DFT results

rhombohedral Ca1 Fe1 La2 O6 in #148, +1% uniaxial strain along [0001]; PET-OMat-S (machine-learned potential); E_strained − E_unstrained: 0.638 meV atom⁻¹; applied uniaxial stress (σ > 0 for tension): 1.501 GPa
orthorhombic cadmium selenate (CdSeO4) in #63; PBEsol+D3; calculated E_g: 1.61 eV
K2PtF6 in P-3m1; DFT (r2SCAN); static relative permittivity: 6.0
rhombohedral Hg5 S1 Te4 in #160; PET-MAD-S 1.6 (machine-learned potential); E_f: -0.19 eV atom⁻¹
alpha-MgH2 in P42/mnm; HSE06@PBE; calculated direct gap E_g,dir: 5.804 eV
tetragonal Ag1 Al4 Pd1 in #123; DFT (PBE); E_f: -0.15 eV atom⁻¹
monoclinic Mn1 Te2 Zn1 in #12; DFT (PBE); E_f: -0.13 eV atom⁻¹
hexagonal Ge1 Mn1 Rh1 in #189; DFT (PBEsol); cell length a: 6.473 angstrom; lattice parameter c: 3.538 angstrom; ρ_calc: 8.942 g/cm³; average nearest-neighbor distance ⟨d_NN⟩: 2.502 angstrom; vs observed: a = 6.55, c = 3.56 Å (C22 type)
tetragonal Al1 Ga1 in #123; DFT-LDA; cell volume per atom: 16.3 Å3/atom
VPtNi in Pmmm, -3% biaxial strain in the (001) plane; DFT (r2SCAN); DOS within ~0.2 eV of E_F: 0.694 states/eV per atom
orthorhombic Ge4 Si3 Sn1 in #25, -4.5% biaxial strain in the (001) plane, other dimensions held; PET-OMat-S (machine-learned potential); E_strained − E_unstrained: 49.22 meV atom⁻¹; avg. in-plane stress (+ = tension): -8.179 GPa
rhombohedral In1 Pb1 S1 in #166, at 1 GPa; DFT-LDA; cell volume per atom: 26.4 Å3/atom
hexagonal N1 Sc3 Te3 in #189; DFT (PBEsol); E_f: -1.23 eV atom⁻¹
hexagonal Al1 In1 Te3 in #194; SevenNet-0 (machine-learned potential) (remark: without LO-TO splitting); ω_max(Γ): 288 cm⁻¹
trigonal Al1 La1 P2 in #156; DFT (PBE); calculated direct gap E_g,dir: 0.958 eV
trigonal Ga1 In1 N2 in #156; GFN1-xTB (tight binding); cell volume per atom: 15.0 Å3/atom
Pt4AgLiIn2 in P4/mmm; PET-OMat-S (machine-learned potential); E_f: -0.45 eV atom⁻¹
beta-sodium tetrathioantimonate, +1% uniaxial strain along [111]; GW (G0W0@PBE); calculated direct gap E_g,dir: 3.396 eV
hexagonal C2 Si1 Zr1 in #186; DFT (PBEsol); m_h* (harmonic average over directions): 0.703 m₀
monoclinic H2 K1 O3 P1 S1 in #8, +3% biaxial strain in the (100) plane, other dimensions held; DFT (PBEsol); lowest ω_opt(Γ) (< 0 if imaginary): 64.94 cm⁻¹; mean high-frequency relative permittivity: 2.696; n_∞ (orientational average): 1.642
orthorhombic S1 Se1 Sn2 in #38; rev-vdW-DF2; cell volume per atom: 25.5 Å3/atom
HfZr2TiO8 in P2/m, +2% biaxial strain in the (001) plane; PBE0; calculated direct gap E_g,dir: 4.746 eV
tetragonal BST 50/50 (BaSrTi2O6) in #123, +1% uniaxial strain along [001]; DFT (PBE); cell volume per atom: 12.7 Å3/atom
hexagonal Mo1 Se1 Te1 in #187, -3% biaxial strain in the (0001) plane; r²SCAN+D3(BJ); E_strained − E_unstrained: 25.83 meV atom⁻¹; avg. in-plane stress (+ = tension): -6.358 GPa
Cu2Sb-type manganese aluminum germanide; DFT (PBEsol); DOS within ~0.2 eV of E_F: 0.543 states/eV per atom; spin polarization around the Fermi energy: -44.93 %; maximum local spin moment: 1.795 Bohr magnetons; vs observed: ordered moment 1.7 μB (Cu2Sb type, for Mn, M(I) site)
monoclinic Ga2 In3 N5 in #8, -0.75% uniaxial strain along [010]; DFT (PBEsol); first-shell In bond distance (max.): 2.175 angstrom; average Poisson strain: 0.206 %
Bi2 Ge1 Se1 Te3, two-dimensional (2D) nanosheet; SevenNet-l3i5 (machine-learned potential); E_f: -0.23 eV atom⁻¹
orthorhombic Al1 B3 N4 in #38, at 1 GPa; DFT-LDA; calculated direct gap E_g,dir: 2.548 eV
B3NP2 in Imm2, +3% biaxial strain in the (100) plane, other dimensions held; GLLB-SC; m_h* (harmonic average over directions): 0.303 m₀
monoclinic Hf3 S8 V1 in #10; PBE+D3(BJ); ⟨d⟩ from the V site to its 6 NNs: 2.420 angstrom
carbon (C), two-dimensional (2D) nanosheet, -3% uniaxial strain along a shortest lattice vector; DFT (PBE); E_strained − E_unstrained: 28.48 meV atom⁻¹; uniaxial stress (tension positive): -11.12 N/m
orthorhombic As1 B1 C2 in #25, -1% biaxial strain in the (100) plane; DFT (PBEsol); DOS within ~0.2 eV of E_F: 0.015 states/eV per atom; E_strained − E_unstrained: 3.799 meV atom⁻¹; avg. in-plane stress (+ = tension): -6.632 GPa